| formula | space group | case | theory | distance between the C-C neighbours that the load stretches most (at 12.5% tensile strain) [Å] | distance between the C-C neighbours that the load stretches most (at 15% tensile strain) [Å] | distance between the C-C neighbours that the load stretches most (at 17.5% tensile strain) [Å] | distance between the C-C neighbours that the load stretches most (at 20% tensile strain) [Å] | distance between the C-C neighbours that the load stretches most (at 22.5% tensile strain) [Å] | distance between the C-C neighbours that the load stretches most (at 25% tensile strain) [Å] |
|---|---|---|---|---|---|---|---|---|---|
| C | Fd-3m, no. 227 | tensile loading in the [100] direction, uniaxial stress state | r²SCAN | 1.603 | 1.618 | 1.634 | 1.651 | 1.668 | 1.686 |